Simulation summary

At the DFT (LDA) level, the (010) surface of Sc4N2Se3 in C2/m (5.5 Å film) shows an ionization potential of 4.45 eV. At the hybrid DFT (HSE06) level, a neutral H vacancy (VH) (4-fold site) in CoScH3 in Cmcm (40-atom cell, from the pure elements) (remark: doubtful: it includes the strain energy of another functional's geometry) shows a formation energy of 0.90 eV.